Computed values

LAK on r2SCAN geometries gives an O atom (bonded to 4 Zn at 1.93 to 2.18 Å) in amorphous In-Zn-O with In:Zn = 1:3 (defect-free quenched configuration #5) (remark: such values missed their lab check; a learned potential made the glass; the sign means little, as η is near 1) a ¹⁷O quadrupole coupling constant (C_Q) of -2.62 MHz.

RPBE//rev-vdW-DF2 predicts that SiCl3OC(CH3)(CHC(CH3)(O))(ads) → SiCl2OC(CH3)(CHC(CH3)(O))(ads) + Cl(ads) on CoSi2(110) (Co/Si-terminated) (remark: a lower, chelated state may have been missed; DFT didn't follow the whole path; the reactant is unbound in this method, so this means little) has an intrinsic activation energy of the surface step, from the adsorbed reactant of 0.75 eV.

DD-PBE0 on HSE06 geometries gives the vacancy-Zr pair (V_Al–Zr_Al) in wurtzite aluminum nitride (charge +1, spin 3/2, about Cs symmetry, nucleus: N with 3 Al at 1.89 to 1.94 Å and 1 Zr at 2.93 Å, 3.55 Å from the atom with the most spin) (remark: the ground state is unsure) a ¹⁴N isotropic hyperfine coupling constant of 9.38 MHz, a ¹⁴N anisotropic hyperfine constant b (A∥ = a + 2b) of 12.2 MHz, a ¹⁴N nuclear quadrupole coupling constant of 5.19 MHz and a spin-up minus spin-down electron count in the atom's Voronoi cell of 0.811 electrons.

r2SCAN predicts that the Ge-Ge pair (Ge_Al–Ge_Al) in corundum (alumina) (charge 0, atom: Ge with 6 O at 1.90 to 1.91 Å, part of the defect) has a ground-state Bader charge of Ge of 2.53 e.

r2SCAN predicts that a Zn atom (bonded to 4 O; 3.24 Å from the defect) at an O vacancy holding one H (charge +1; as H on metal; the missing O was bonded to 4 Zn; nearest metals Zn at 2.0 Å, Zn at 2.0 Å, Zn at 2.9 Å, Zn at 2.9 Å and Zn at 3.3 Å) in amorphous In-Ga-Zn-O (In:Ga:Zn = 1:3:6) (remark: such values missed their lab check; a learned potential made the glass) has an electric quadrupole interaction constant C_Q(⁶⁷Zn) of 21.7 MHz and an asymmetry η_Q of the quadrupole coupling tensor of 0.32.

r2SCAN+rVV10 on rev-vdW-DF2 geometries predicts that an ordered monolayer of the thiol C11H25NS (R-SH → RS* + ½ H2, R = 11-aminoundecyl) on clean RuAl(110) (packing density 3.99 molecules/nm², 1 per supercell) (remark: not checked against measurements; r2SCAN+rVV10's magnetism here may be an artefact) has a monolayer formation energy per molecule from the uncoated substrate and the vapor (negative values favorable) of -3.29 eV and a bare-substrate work function of 4.81 eV.

transition-state theory with Eckart tunneling on PBE0-D3(BJ)//ωB97X-D3(BJ) predicts that the gas-phase reaction of Zn(C2H5)2 with (CH3)3CNH2 to form Zn((CH3)3CNH)(C2H5) by proton transfer and C2H6 elimination (remark: the same calculation in ωB97M-V missed its lab check on rates) has a log10(k_∞/cm³ molecule⁻¹ s⁻¹) at 100 °C of -25.7, a log10(k_∞/cm³ molecule⁻¹ s⁻¹) at 200 °C of -23.7, a log10(k_∞/cm³ molecule⁻¹ s⁻¹) at 300 °C of -22.3 and a log10(k_∞/cm³ molecule⁻¹ s⁻¹) at 400 °C of -21.3.

DD-r2SCAN predicts that the Si-O pair (Si_Al–O_As) in cubic aluminum arsenide (lowest-energy configuration for each charge state) (remark: not checked against measurements) has a lowest eigenvalue of the elastic dipole tensor in charge state 0 (positive for lattice expansion) of -19.4 eV, an intermediate principal elastic dipole component, charge 0 (sign convention: positive = expansive) of -19.4 eV and a highest principal component of the elastic dipole tensor, P_max (charge state 0, positive for expansion of the host) of 0.1 eV.

ωB97M-V//r2SCAN+rVV10 gives the reaction SnCl4(g) → SnCl3* + Cl* (dissociative adsorption) at two top atoms that face each other across a trough (bare Si and bare Si) on Si(110) surface with its remaining dangling bonds terminated by H (1.25 nm² simulation cell) (remark: not checked against measurements) an overall reaction energy, from the separated reactants to the product of -3.56 eV.

r2SCAN ΔSCF gives the Li-In pair (Li_Ga–In_Ga) in beta-gallium oxide (C2/m, no. 12) (charge -2, on the Ga site with 6 O at 1.94 to 2.07 Å, atom: In with 6 O at 2.10 to 2.22 Å, part of the defect) (remark: such values missed their lab check, which had only other elements) an In 3d core-level shift with respect to In_Ga in the 0 charge state of -0.91 eV, an initial-state term of ΔE_B(In 3d) (reference: In on the Ga site, defect charge 0) of -0.92 eV and a final-state component of the In 3d CLS (vs. In_Ga with q = 0) of 0.01 eV.

TASK gives interstitial C near the interface of amorphous Al2O3 on amorphous InGaZn4O7 (5.7 Å into the amorphous InGaZn4O7 from interface 2, bonded to 3 O at charge +4, bonded to 1 In + 2 O at charge +2) (remark: one site in one model; a metastable level in HSE06; the glass itself may hold the carrier; includes a wider rearrangement of the stack; not converged with the cell's size; its depth differs with its charge; the same calculation in HSE06 missed its lab check) a thermodynamic charge-state transition energy (+3/+2) measured from the valence band top of amorphous InGaZn4O7 of 0.48 eV.

ωB97X-D3(BJ) predicts that the gas-phase reaction between PtCl2(CO)2 and GeH3 yielding PtCl(CO)2 and GeH3Cl by abstraction has an entropy of the doublet transition state relative to the separated reactants at 298 K and 1 bar of -146.9 J/(mol K) and a ΔZPE‡ (doublet, relative to separated reactants) of 5.4 kJ mol⁻¹.

PBEsol gives the band of the C-C stretch of CH bonded to two C and Hf (the lower in wavenumber of 2 such; one mode per cell) at the reacting site before the step O-Hf(C5H5)(OH)2* + H2O → O-Hf(OH)3* + CpH (earlier: HfCp(NMe2)3 binds at O-H and loses NMe2 as HNMe2, then H2O replaces the grafted group's NMe2 with OH, releasing HNMe2 (twice)) on α-cristobalite SiO2(101) slab bearing 4.9 single silanols (≡Si-OH) per square nanometer of surface (slab model with a cell area of 1.6 nm²) (remark: not checked against measurements; rough, from few k-points) a sum of the two in-plane components of the infrared intensity per cell of 0.0 km/mol.

DD-RSH-CAM gives Cl in an interstitial position (Cl_i) in MgZnSe2 (P-4m2, no. 115) (atomically ordered alloy) a distance between Cl and its nearest neighbor Mg in the -1 charge state of 2.35 Å.

HSE06 on r2SCAN+rVV10 geometries gives polar orthorhombic (Pca21) Hf0.5Zr0.5O2 with Ti on 12.5% of the cation sites ((111) film, in-plane biaxial strain +2%, a single quasi-random Hf14Zr14Ti4O64 configuration, best (lowest) unconstrained path found for reversing P in 32 f.u.) a calculated energy gap (at the transition state) of 4.87 eV.

RPBE//rev-vdW-DF2 gives (CH3)3CN-precovered Mo(110) (2.9 (CH3)3CN per nm²) with adsorbed CH2 (periodic surface cell of 1.75 square nanometres) (remark: the same calculation in rev-vdW-DF2 missed its lab check on clean surfaces; the clean surface's cell may differ in width) a coverage-induced change in adsorption energy from the clean surface (positive if weaker) of 0.33 eV.

HSE06 gives S hopping between interstitial positions in wurtzite beryllium oxide (P63mc, no. 186) (path: the lowest for long-range travel along one line, charge +2) (remark: a rival form or path lies close; not checked against measurements) a volume of migration, defined as +∂E_m/∂p of 1.6 Å^3, a biaxial strain sensitivity of the activation energy for migration, (001) plane, tension positive of -92 meV/%, a min. dE_m/dε over orientations (uniaxial stress ∥ [100], tensile ε > 0) of -50 meV/% and a largest (most positive) strain coefficient of the migration energy among orientations, under uniaxial tension along [100] of -14 meV/%.

HSE06 ΔSCF on r2SCAN geometries predicts that the Si-C pair (Si_B–C_B) in hexagonal boron nitride (at the measured lattice, charge 0, atom: Si with 3 N at 1.75 to 1.82 Å, part of the defect) (remark: such values missed their lab check; the frozen core may make Si's shifts 10 to 20% too large; less sure, as charge may have moved towards the hole) has a Si 2p core-level shift with respect to Si_B in the +1 charge state of -3.42 eV.

r2SCAN predicts that Ni in an interstitial position (Ni_i) in cubic calcium fluoride (in the lowest-energy configuration along its migration path) (remark: a rival form or path lies close; the supercell may bias an open shell's anisotropy; not checked against measurements) has a minimum eigenvalue of the elastic dipole tensor P(q = +2), electron chemical potential at the VBM (positive for a defect that expands the host) of 7.9 eV, a middle of the three eigenvalues of the elastic dipole P, charge state q = +2, Fermi level pinned at the VBM, P > 0 for expansion of 7.9 eV and a maximum eigenvalue of the elastic dipole tensor P_ij for q = +2 and E_F = E_VBM (positive = expansive) of 15.4 eV.

LAK ΔSCF on r2SCAN geometries gives an O atom (neighbours Zn at 2.02 Å (which has 5 O), In at 2.17 Å (5 O), In at 2.18 Å (5 O), Zn at 2.29 Å (4 O); 2.66 Å from the defect) at an O vacancy (charge 0; the missing O was bonded to 2 In and 2 Zn; nearest metals In at 1.7 Å, In at 2.0 Å, Zn at 2.1 Å, Zn at 2.5 Å and In at 3.6 Å) in amorphous In-Zn-O with In:Zn = 1:1 (remark: not checked against measurements; a learned potential made the glass) an O 1s chemical shift in binding energy, referenced to the average of all O sites in the defect-free film of -0.07 eV.

r2SCAN+rVV10 gives a surface Si atom (bonded to Si and 2 Ge, and to C of the adsorbate; 0.5 Å below the adsorbate-free surface's top heavy atom) beside intact adsorbed RuCp2 on pristine Si0.5Ge0.5(100) with buckled dimers in a p(2×2) arrangement (coverage = 0.82/nm2) (remark: one random arrangement of the alloy; partly dissociated, with a bond stretched by over 18%) a Si-Si bond distance of 2.32 Å, a smallest bonded Si–Ge distance of 2.42 Å, a longest Si–Ge bond length of 2.46 Å and an interatomic distance of the Si-C bond (substrate to adsorbate) of 1.95 Å.

r2SCAN gives a Ga atom (bonded to 5 O; 2.46 Å from the defect) at interstitial H (charge -1; as H on metal; nearest metals Ga at 1.7 Å, In at 2.1 Å, Ga at 2.5 Å, Ga at 3.1 Å and Ga at 3.4 Å) in amorphous In-Ga-O with In:Ga = 1:2 (remark: such values missed their lab check; a learned potential made the glass; usually not the lowest form at this charge) a ⁷¹Ga C_Q of 22.5 MHz and an asymmetry η_Q of the quadrupole coupling tensor of 0.88.

r2SCAN molecular dynamics gives the Ga PKA in GaN (gallium nitride) (P63mc, no. 186) (wz, primary knock-on atom with 4 N neighbours, 192 atoms, T = 0 K, launched along [-0.7 1 -0.3 0.12], 50° off a bond, passing 0.8 Å from the Ga atom 3.1 Å downrange, one run at E_PKA = 35.7 eV) a time of maximum potential energy of 110.1 fs, a displacement of the primary knock-on atom from its lattice site at maximum potential energy of 3.52 Å, a shortest Ga-Ga interatomic distance in the supercell during the trajectory of 1.66 Å, a minimum Ga–N distance reached in the cell of 1.54 Å and a shortest N-N interatomic distance in the supercell during the trajectory of 2.25 Å.

rev-vdW-DF2 gives Al(CH3)2Cl on dmap-covered Al-terminated θ-CuAl2(001) (2.2 dmap per nm²) (1.83 nm² cell, dmap: 1-dimethylamino-2-propoxide) (remark: this method missed its lab check on clean surfaces; the surface itself rearranges; the clean surface's cell may differ in width; it binds differently on the clean surface) a coverage-induced change in adsorption energy from the clean surface (positive if weaker) of -0.01 eV.

r2SCAN-D4//ωB97X-D3(BJ) predicts that gaseous Ni(EtCp)(SiH3) (remark: the singlet is spin-contaminated, so the true gap may be twice this) has an E_S − E_T of 23.1 kJ mol⁻¹.

PBEsol ΔSCF on r2SCAN+rVV10 geometries gives a B atom (in B2H6; bonded to 3 H, and to O of the surface) of reacted B2H6 (rearranged) on HfO2(001) (monoclinic, fluorinated, bridging F: 7.6 nm⁻²) (coverage = 0.95/nm2) (remark: not checked against measurements; one of several forms of this termination; the surface is metastable, as it has a lower form; other products may be lower) a B 1s binding energy minus that of B bonded to 4 H and B in gaseous B2H6 of -1.54 eV.

HSE06 + transition-state theory with r2SCAN prefactors gives an O-vacancy-bound H (one per vacancy) in a-In2O3 with 150 atoms per cell (averaged across sites) (remark: a learned potential made the glass; not checked against measurements; in r2SCAN it would probably ionise first at most sites) a log10(k/s⁻¹) of the lowest-barrier metal-to-metal H hop at 100 °C, q = +1 of -3.6, a log10(k/s⁻¹) of the lowest-barrier metal-to-metal H hop at 250 °C, q = +1 of 1.2 and a log10(k/s⁻¹) of the lowest-barrier metal-to-metal H hop at 400 °C, q = +1 of 3.8.

optB88-vdW//rev-vdW-DF2 gives the SiH2Cl2* → SiH2Cl* + Cl* step on a NiSi(111) slab with Ni/Si termination and 1.9 Me-amd per nm² already adsorbed (1.54 nm² cell, Me-amd: N,N'-dimethylacetamidinate) (remark: not checked against measurements; an adsorbed state may be short-lived; the layer rearranges into a higher form than its reference, and a lower one may exist; the search may have missed a lower arrangement of the layer) a ΔE_r (each adsorbed species calculated separately) of -0.97 eV.

HSE06 on r2SCAN geometries gives an O atom (bonded to 2 In and 1 Zn; 3.05 Å from the defect) at an O vacancy (charge +2; the missing O was bonded to 2 In, 1 Ga and 1 Zn; nearest metals In at 2.1 Å, Zn at 2.3 Å, Ga at 2.5 Å, In at 2.7 Å and In at 3.4 Å) in amorphous In-Ga-Zn-O (In:Ga:Zn = 4:2:3) (remark: such values missed their lab check; a learned potential made the glass) a ¹⁷O quadrupole coupling constant (C_Q) of 5.74 MHz.

ωB97X-D3(BJ) predicts that an intermediate of the gas-phase ligand exchange Rh(acac)(cod) + AlH(CH3)2 → RhH(cod) + Al(acac)(CH3)2 (singlet, with both the old and the new bonds; acac: acetylacetonate, cod: 1,5-cyclooctadiene) has a Rh-O internuclear distance for the bond broken in going from reactants to products of 2.09 Å, a Mayer bond order of the Rh–O bond broken in the reaction of 0.26, an Al-H internuclear distance for the bond broken in going from reactants to products of 1.78 Å, a Mayer bond order of the Al–H bond broken in the reaction of 0.41, a r(Rh–H) for the bond made in the reaction of 1.65 Å and a MBO of the Rh–H bond that forms in the reaction of 0.55.

optB88-vdW//rev-vdW-DF2 gives the dissociation of adsorbed SiH3CH3 into adsorbed SiH2CH3 and H on the O-covered, Si-terminated Mo3Si(110) surface (17.0 O nm⁻²) (periodic surface cell of 1.35 square nanometres) (remark: the same calculation in rev-vdW-DF2 missed its lab check on clean surfaces' barriers; the layer has a lower arrangement that the search missed; the surface itself rearranges; counts from the reactant's rearranged layer; the top may be too high, as its layer is in a higher form than the reactant's; the search may have missed a lower arrangement of the layer; may include a further rebuilding of the surface) a transition-state energy referenced to the vapor-phase reactant of 0.17 eV.

r2SCAN gives interstitial F in amorphous In-Ga-Zn oxide (In:Ga:Zn = 4:1:1) (remark: a learned potential made the glass; not checked against measurements; a lower hop is often missed; one hop doesn't show how mobile it is) a SD of the lowest hop barrier over sites, F hopping at charge -1 of 0.45 eV.